{"compound": "OH-terminated amorphous SiO2 (4.1 OH nm⁻²)", "system": "band of the skeletal bend at CH bonded to two C (mixed with the skeletal bend at C bonded to two C and Si; the 3rd highest in wavenumber of 3 such; one mode per cell) at the reacting site after the step O-H* + SiPh(OMe)3 → O-SiPh(OMe)2* + MeOH, cell area 1.5 nm²", "method": "rev-vdW-DF2", "remark": "not checked against measurements; one small patch, and a learned potential made the glass; the product may have lower forms", "integrated IR absorption intensity per cell, polarised along the surface normal [km/mol]": 0.4}
{"compound": "single H atom trapped in an O vacancy in amorphous InGaZnO4, cooled at 3 K/ps", "system": "q = +1, H–In = 1.85 and 2.04 Å, nearest O at 2.44 Å from H", "method": "DFT-r2SCAN", "remark": "a learned potential made the glass; this method's wavenumbers just missed their lab check", "highest harmonic vibrational frequency of H [cm^-1]": 1494, "net Bader charge of H [e]": -0.46}